Computed values

With HSE06 on r2SCAN geometries, we obtain for an O atom (bonded to 2 In and 1 Ga; 2.67 Å from the defect) at an O vacancy with one H 3.6 Å away (charge -1; as H on metal; the missing O was bonded to 3 In and 1 Ga; the metals nearest to the vacant site are Ga at 1.3 Å, In at 1.7 Å, In at 2.6 Å, In at 2.6 Å and In at 3.7 Å) in amorphous In-Ga oxide (In:Ga = 3:1) (remark: such values missed their lab check; a learned potential made the glass; metals trap two of the electrons, and in HSE06 such forms are almost never as stable as charge +1) a quadrupole coupling C_Q of ¹⁷O of 5.79 MHz.

Calculations on an O atom (of a hydroxyl; neighbours Zn at 1.99 Å (which has 5 O), In at 2.25 Å (6 O), In at 2.33 Å (5 O); H at 0.988 Å; 0.99 Å from the defect) at interstitial H (charge +1; as a hydroxyl; nearest metals Zn at 2.5 Å, In at 2.8 Å, In at 2.9 Å, In at 2.9 Å and In at 3.0 Å) in amorphous InGaZnO_x (In/Ga/Zn molar ratio 10/1/1) with r2SCAN (remark: not checked against measurements; a learned potential made the glass; without the cell's charged background, about 0.2 eV higher per unit of positive charge; with the core hole its sign may differ) yield an initial-state O 1s binding-energy shift (relative to its element's mean in the defect-free film) of 0.74 eV and an initial-state O 1s binding-energy shift (relative to the same atom without the defect) of 1.15 eV.

Calculations on a Si atom (in SiH2; bonded to 2 H, and to F and Si of the surface) of reacted Si2H6 (split into H4Si (with no bond to the surface) and FH2Si (with F from the slab, on Si)) on fluorine-passivated Si(100)-2×1 surface with a single F on every dimer atom (adsorbate coverage of 0.85 per nm²) with r2SCAN+rVV10 (remark: other products may be lower) yield a bond length Si-H of 1.48 Å, a bond length Si-F (to the surface) of 1.61 Å, a bond length Si-Si (to the surface) of 2.35 Å and a height above the adsorbate-free surface's top heavy atom of 0.6 Å.

Calculations on an unsupported (0001) film with a thickness of 1 nm, made of Cu<sub>2</sub>Al<sub>3</sub> [P-3m1, no. 164] (10 atomic planes, both surfaces ending in Al 0.95 Å above the adjacent Cu plane as cut) with RPBE on rescaled r2SCAN geometries yield a density of states at the Fermi level of 0.526 states/(eV atom).

Calculations on an H atom (neighbours Ga at 1.59 Å (which has 3 O), Ga at 2.19 Å (4 O); nearest O at 2.46 and 2.58 Å) at an O vacancy holding one H (charge 0; as H on metal; the missing O was bonded to 3 Ga; nearest metals Ga at 1.9 Å, Ga at 2.1 Å, Ga at 2.1 Å, Ga at 3.1 Å and Ga at 3.6 Å) in non-crystalline Ga<sub>2</sub>O<sub>3</sub> with r2SCAN (remark: not checked against measurements; a learned potential made the glass; this form is never the stable one in HSE06) yield an isotropic ¹H hyperfine coupling of 5.2 MHz, a principal ¹H hyperfine value (smallest in size) of 4.2 MHz, a principal ¹H hyperfine value (middle in size) of 4.6 MHz and a principal ¹H hyperfine value (largest in size) of 6.9 MHz.

With r2SCAN-D4/SMD//B3LYP-D4, we obtain for the aqueous reaction in which the ClO⁻ anion oxidizes the germanium–silicon bond of the SiGe model cluster Ge(OH)<sub>3</sub>-SiH<sub>3</sub> (3 extra explicit H2O, [etchant] = 1 M, multistep oxidation pathway) (remark: this method missed its lab check) a Gibbs energy of the reactant complex relative to the separated reactants (25 °C) of 17.2 kJ/mol, a Gibbs energy of the first transition state relative to the separated reactants (Si-O forms, 25 °C) of 23.9 kJ/mol, a Gibbs energy of the intermediate relative to the separated reactants (with the bond whole, 25 °C) of 9.8 kJ/mol, a Gibbs energy of the second transition state relative to the separated reactants (Ge-O forms, Ge-Si breaks and O-Cl breaks, 25 °C) of 28.3 kJ/mol and a Gibbs energy of the product complex relative to the separated reactants (25 °C) of -413.9 kJ/mol.

Calculations on substitutional carbon on the oxygen site with additional hydrogen in the vicinity of the amorphous Al<sub>2</sub>O<sub>3</sub>/bixbyite In<sub>2</sub>O<sub>3</sub>(001) interface (within non-crystalline Al<sub>2</sub>O<sub>3</sub>, 0.4 Å from interface no. 1) with TASK (remark: one site in one model; a metastable level in HSE06; the passivant doesn't stay bonded at the defect; a nearby site is lower; a lower state of another sort isn't counted; includes a wider rearrangement of the stack; an unsure charge correction; its depth differs with its charge; the same calculation in HSE06 missed its lab check) yield a transition level above valence band of bixbyite In2O3 (+7/+6) of 1.42 eV.

Calculations on the band of the umbrella of CH3 bonded to C (mixed with the wag of CH2 bonded to C and N; 2 modes per cell) at the reacting site after the step O-H* + SiMe3(NEt2) → O-SiMe2(NEt2)* + CH4 on low-cristobalite SiO<sub>2</sub>(101) (single-silanol coverage: 4.9 nm⁻²) (A<sub>cell</sub> = 1.6 nm²) with r2SCAN+rVV10 (remark: not checked against measurements; the product may have lower forms) yield an infrared intensity (per cell, field normal to the surface) of 21 km/mol.

Calculations on a C atom (in C8H25N4Sn; bonded to 3 H and N; 1.7 Å above the adsorbate-free surface's top heavy atom; one of 6 alike) of reacted Sn(NMe2)4 (turned into C8H25N4Sn (with H from the slab, on Hf and N)) on aminated (001) surface of monoclinic HfO<sub>2</sub> with 3.8 bridging NH<sub>2</sub> and 3.8 bridging OH groups per nm² (adsorbate coverage of 0.95 per nm²) with r2SCAN on r2SCAN+rVV10 geometries (remark: the surface is metastable, as it has a lower form; other products may be lower) yield a Bader charge of C (ground state) of 0.43 e, a Bader charge of C (with the core hole, counting its charge) of -0.79 e, an adsorbate's gain of Bader electrons with the core hole (which overstates the charge transfer) of 0.15 and a range of the initial-state C 1s shifts over the like atoms (highest less lowest) of 0.30 eV.

Calculations on an O atom (neighbours Zn at 1.98 Å (which has 4 O), In at 2.09 Å (4 O), In at 2.18 Å (6 O), In at 2.23 Å (6 O); 3.18 Å from the defect) at an O vacancy holding one H (charge +1; as H on metal; the missing O was bonded to 3 In and 1 Zn; nearest metals In at 2.1 Å, Zn at 2.4 Å, In at 2.6 Å, In at 2.7 Å and In at 3.0 Å) in amorphous In-Zn oxide (In:Zn = 2:1) with LAK on r2SCAN geometries (remark: such values missed their lab check; a learned potential made the glass; includes a lasting rearrangement of the glass) yield a quadrupole coupling C_Q of ¹⁷O of -2.87 MHz and a field-gradient asymmetry η of 0.19.

With r2SCAN, we obtain for W-site Zn in amorphous WSi<sub>2</sub> (arithmetic mean over sites) (remark: not checked against measurements; a learned potential made the glass; sites were chosen for an easy hop of the host's atom) a barrier to hop into a neighbouring W vacancy of 0.68 eV.

With PBEsol on HSE06 geometries, we obtain for Na at the Al position (Na<sub>Al</sub>) in wurtzite aluminium nitride (charge +1, spin 3/2, about C3v symmetry, nucleus: Al with 4 N at 1.87 to 1.88 Å, 1.88 Å from the atom with the most spin, mean of 6 alike) (remark: the isotropic part lacks core polarization) an isotropic ²⁷Al hyperfine coupling a of -7.30 MHz and an axial ²⁷Al hyperfine coupling b (A∥ = a + 2b) of 0.26 MHz.

With r2SCAN, we obtain for the Nb–H complex (Nb<sub>Zr</sub>–H<sub>i</sub>) in baddeleyite (zirconium(IV) oxide) (charge +1, C1 symmetry, atom: the defect's H, with 1 O and 1 Nb as neighbours) a single-atom (Einstein) wavenumber (stiffest axis, with all other atoms held) of 3379 cm-1, a single-atom (Einstein) wavenumber (middle axis, with all other atoms held) of 923 cm-1 and a single-atom (Einstein) wavenumber (softest axis, with all other atoms held) of 751 cm-1.

Calculations on an O atom (neighbours Ga at 1.95 Å (which has 5 O), Zn at 1.99 Å (4 O), In at 2.13 Å (6 O); 3.48 Å from the defect) at an O vacancy (charge 0; the missing O was bonded to 1 In and 2 Ga; nearest metals In at 1.4 Å, Ga at 2.0 Å, Ga at 2.5 Å, Zn at 3.5 Å and Ga at 3.5 Å) in amorphous In-Ga-Zn oxide (In:Ga:Zn = 2:3:1) with LAK with a full core hole on r2SCAN geometries (remark: such values missed their lab check; a learned potential made the glass) yield a shift of the onset of the O K-edge absorption (relative to the same atom without the defect) of -0.23 eV and a shift of the centroid of the O K-edge absorption (relative to the same atom without the defect) of 0.11 eV.

With TASK, we obtain for a V_N carrying 2 extra H atoms near the Si<sub>3</sub>N<sub>4</sub>/Si(001) heterointerface (within non-crystalline Si<sub>3</sub>N<sub>4</sub>, 2.1 Å from interface no. 1) (remark: one site in one model; one charge is only metastable; the passivant doesn't stay bonded at the defect; the defect moves or rebonds away from this site; the same calculation in HSE06 missed its lab check) a transition level above valence band of Si (+3/+2) of 1.38 eV.

With r2SCAN, we obtain for an In atom (bonded to 6 O; 2.63 Å from the defect) at interstitial H (charge +1; as a hydroxyl; nearest metals Ga at 2.3 Å, In at 2.4 Å, In at 2.6 Å, Ga at 2.7 Å and In at 2.9 Å) in indium gallium oxide (amorphous, 1 In per 2 Ga) (remark: not checked against measurements; a learned potential made the glass; without the cell's charged background, about 0.2 eV higher per unit of positive charge; with the core hole its sign may differ) an initial-state In 1s binding-energy shift (relative to its element's mean in the defect-free film) of -0.47 eV and an initial-state In 1s binding-energy shift (relative to the same atom without the defect) of 0.24 eV.